Computed values

The (010) surface of Zn3Se2S in Cc (ending in Zn2Se2 over Zn2SeS, from the bulk band edges) was studied in r²SCAN, where its electron affinity equals 3.91 eV.
The (010) face of Sr2InIrO6 in P2_1/c (outermost layer O, subsurface O, from the bulk band edges) was studied in r²SCAN, where its electron affinity equals 4.78 eV.
The (112) face of scheelite-type LuVO4 (outermost layer O, subsurface 2 O, from the bulk band edges) was studied in HSE06, where its electron affinity equals 4.31 eV.
Within HSE06, the (010) face of C18H14CuN8 in P-1 (outermost layer N, subsurface C (out of CH), N, H, H, C, C, H (out of CH), C, C, CNH, H, C and C, from the bulk band edges) is found to have an electron affinity of 3.07 eV.